Calculated properties

Zr₂SSeTe₂ (space group Pm, No. 6) | r2SCAN+rVV10+SOC (remark: doubtful: it includes the strain energy of another functional's geometry) | formation energy per atom -1.39 eV per atom
SrPSe3 (space group P21/c), (100) surface, 11.5 Å film | r2SCAN (remark: doubtful: it includes the strain energy of another functional's geometry) | specific surface energy 0.25 J m-2
NbV₅W₄ intermetallic (space group P4/mmm, No. 123), (110) surface plane, slab thickness = 4.3 Å | MS-B86bl | near-Fermi-level density of states (DOS, window half-width ≈ 0.2 eV) 1.476 states/eV per atom
Ag₂In₂SSe₃ (space group C2, No. 5) | TM (remark: doubtful: this method may have relaxed the cell to another structure than the given one) | hole effective mass (harmonic mean over directions) 0.281 m_0
La4PdAg3 (space group P4/mmm), Zn substituting for Pd, 1 in 4 | r2SCAN | substitution energy E_sub 0.84 eV
barium palladium oxide BaPdO₃ (space group C2/m, No. 12) | r2SCAN | average volume per atom 14.9 Å³/atom
yttrium cobalt phosphide YCo₂P₂ (space group P3̄m1, No. 164) | rMS-RPBEl | near-Fermi-level density of states (DOS, window half-width ≈ 0.4 eV) 0.658 states/eV per atom
SrCuZn₃ intermetallic (space group Cmcm, No. 63), (100) surface plane, slab thickness = 12.0 Å | r2SCAN | work function φ 3.54 eV
Sr3AlO (space group Pm-3m) | r2SCAN | lattice constant a 5.175 Å
CaPS₃ (space group R3̄, No. 148), ultrathin sheet, 2 ML | LDA | conduction band minimum below the vacuum level 4.33 eV
lutetium palladium silicide LuPd₂Si (space group Pnma, No. 62), (100) surface plane, slab thickness = 10.7 Å | r2SCAN+D3(BJ)-ATM | calculated E_gap 0.00 eV
BaAu2 (space group I41/amd), (100) surface, 8.9 Å film | r2SCAN | near-Fermi-level density of states (DOS, window half-width ≈ 0.2 eV) 0.428 states/eV per atom
NaBTiO₄ (space group I4̄, No. 82), indium substituting for boron (In(B)), 1-in-5 replacement | PET-OMat-S (machine-learned potential) | substitution energy E_sub 3.29 eV
pyrite-type GeN2 (space group Pa-3), Rh substituting for Ge, 1 in 16 | HSE06 | calculated widest band gap in the vicinity of the Fermi level 2.923 eV | calculated electronic gap between occupied and empty levels 0.345 eV | net magnetic moment of the simulation cell (spin only) 1 μ_B | highest spin magnetic moment among all atomic sites 0.382 μ_B
hafnium zirconium nitride HfZr₂N (space group Cmc2₁, No. 36), neutral hafnium vacancy (V(Hf)), 32-atom simulation cell | r2SCAN | average outward relaxation of the first-neighbor shell around the defect 0.109 Å | displacement d_max of the most displaced host atom 0.112 Å
HfTeH₂ (space group R3m, No. 160), (112̄0) surface plane, slab thickness = 7.1 Å | LDA | conduction band minimum below the vacuum level 4.18 eV
Pd₈Al intermetallic (space group I4/mmm, No. 139), (001) surface plane, slab thickness = 7.7 Å | r2SCAN | average nearest-neighbor distance 2.632 Å | distance between the top and bottom atomic planes of the slab 5.827 Å | minimum atomic pair distance r_min 2.576 Å
Zr₄ZnIn intermetallic (space group C2/m, No. 12), (110) surface plane, slab thickness = 14.5 Å | BEEF-vdW | work function φ 3.90 eV
TiNiAl₅ intermetallic (space group R3m, No. 160), hafnium substituting for titanium (Hf(Ti)), 1-in-4 replacement | AM05 (remark: doubtful: it includes the strain energy of another functional's geometry) | substitution energy E_sub 0.30 eV
ScGeSe (space group P4/nmm), Y substituting for Sc, 25% Y | r2SCAN+SOC | near-Fermi-level density of states (DOS, window half-width ≈ 0.4 eV) 0.366 states/eV per atom
Ti₂Sn intermetallic (space group P6₃/mmc, No. 194), tungsten substituting for tin (W(Sn)), 1-in-12 replacement | HSE06 | near-Fermi-level density of states (DOS, window half-width ≈ 0.4 eV) 0.613 states/eV per atom
Ca₂Pd intermetallic (space group P6̄2m, No. 189) | PBEsol | formation energy per atom -0.49 eV per atom
tantalum niobium tungsten phosphide Ta₄NbWP₆ (space group Imm2, No. 44) | HSE06 | near-Fermi-level density of states (DOS, window half-width ≈ 0.4 eV) 0.186 states/eV per atom
silver indium zirconium telluride AgInZrTe₃ (space group P2₁/m, No. 11), (010) surface plane, slab thickness = 10.2 Å | HISS (remark: doubtful: it includes the strain energy of another functional's geometry) | specific surface energy 0.37 J m-2
YScGa intermetallic (space group P4/nmm, No. 129), neutral gallium-on-scandium antisite defect (Ga(Sc)), 24-atom supercell, elemental reference states | LDA (remark: doubtful: it includes the strain energy of another functional's geometry) | formation energy -0.30 eV
rubidium gallium phosphide RbGaP (space group C2/m, No. 12), (010) surface plane, slab thickness = 4.0 Å | rMS-RPBEl | VBM depth below vacuum 1.89 eV
RhPd12Ag3 (space group P4/mmm), neutral Pd vacancy (site 4 of 5), 32-atom cell | r2SCAN (remark: doubtful) | near-Fermi-level density of states (DOS, window half-width ≈ 0.4 eV) 0.966 states/eV per atom | degree of spin polarisation around EF -26.25 % | net magnetic moment of the simulation cell (spin only) 8.817 μ_B
Mg₃RhPd₂Ga₃ intermetallic (space group P6̄2m, No. 189) | r2SCAN+SOC | near-Fermi-level density of states (DOS, window half-width ≈ 0.4 eV) 0.390 states/eV per atom
Zn₂InAl₂ intermetallic, thin (100)-oriented layer, roughly 10 angstroms thick, using the ordered phase's crystallographic axes | HSE06 | calculated E_gap 0.00 eV
CsKIn₂Pb₂ intermetallic (space group P4mm, No. 99), neutral cesium-on-potassium antisite defect (Cs(K)), 24-atom simulation cell | PBEsol (remark: doubtful) | near-Fermi-level density of states (DOS, window half-width ≈ 0.4 eV) 0.207 states/eV per atom
Sc₂HfIn intermetallic (space group P4/mmm, No. 123), (110) surface plane, slab thickness = 9.2 Å | mBEEF (remark: doubtful: it includes the strain energy of another functional's geometry) | specific surface energy 1.19 J m-2
ZrRuPdGa intermetallic (space group I4̄m2, No. 119), neutral ruthenium-on-palladium antisite defect (Ru(Pd)), 32-atom simulation cell | r2SCAN | average outward relaxation of the first-neighbor shell around the defect -0.015 Å | displacement d_max of the most displaced host atom 0.101 Å